* Mg₂OSe in #59: r2SCAN second-order elastic constant C44 65.3 GPa, second-order elastic constant C55 32.8 GPa, second-order elastic constant C66 89.0 GPa